When the reactant complex of the gas-phase insertion ScCp2Cl + SiF2 → Sc(SiClF2)Cp2 (singlet) is calculated with ωB97X-D3(BJ), the scissile Sc–Cl bond distance is 2.56 angstrom, the Sc-Cl Mayer bond order (bond broken by the reaction) is 0.56, the Sc–Si distance (bond formed in the reaction) is 3.30 angstrom, the MBO(Sc–Si) for the bond formed during the reaction is 0.06, the Si–Cl distance (bond formed in the reaction) is 2.37 angstrom and the MBO(Si–Cl) for the bond formed during the reaction is 0.62.
When the gas-phase protolysis Sc(Me-amd)Cp2 + HCl → Sc(Me-amd)CpCl + CpH (Me-amd: N,N'-dimethylacetamidinate) is calculated with ωB97X-D3(BJ), the Sc-Cl distance (new bond, first product) is 2.34 angstrom, the first-product Mayer bond order for the newly created Sc–Cl bond is 0.99, the Hirshfeld stockholder charge on the first product's scandium atom is 0.47 e, the new H–C bond length in the second product is 1.11 angstrom and the Mayer bond order of the second product's new hydrogen–carbon bond is 0.92.